DFT results

Within PBEsol+DMFT, a PtNi₂Ag₃O₆(010) slab (space group #12) (film thickness 4.5 Å) is found to have a calculated energy band gap of 0.00 eV.
Within MS2, MoCl₄ (space group #12) is found to have a calculated energy band gap of 0.26 eV.
Within HSE12s, LaAuO (space group P4/nmm) is found to have a calculated energy band gap of 0.29 eV.
Within HSE06, a BaAgZn₂(11-20) slab (space group #160) (film thickness 11.2 Å) is found to have a calculated energy band gap of 0.00 eV.
a MgYAuAg(110) slab (space group #216) (film thickness 4.9 Å) was studied in r2SCAN, where its calculated energy band gap equals 0.00 eV.
Within PBEsol+DMFT, SrCaCu₂Cl₈ (space group #97) is found to have a calculated energy band gap of 2.32 eV.
A film, in (11-20) orientation, of BaCu₂Al (~13 Å thick, indexed on the ordered crystal's axes) was studied in r2SCAN, where its calculated energy band gap equals 0.00 eV.
a Ta₄Ga₂N(100) slab (space group #55) (film thickness 10.8 Å) was studied in r2SCAN+SOC, where its calculated energy band gap equals 0.00 eV.
A film, in (110) orientation, of VIrCuGa (roughly 10 Å in thickness, outermost Cu sites occupied by Au) was studied in PBEsol, where its calculated energy band gap equals 0.00 eV.
Ag4Hg2SeSI4 (space group Cm) was studied in PBEsol, where its calculated energy band gap equals 1.02 eV.
MgIn₂SiO₆ (space group #87) was studied in DD-RSH-CAM, where its calculated energy band gap equals 2.80 eV.
Within HSEsol, a film, in (110) orientation, of BaPdS₂ (roughly 11 Å in thickness, outermost Ba sites occupied by Pb) is found to have a calculated energy band gap of 1.54 eV.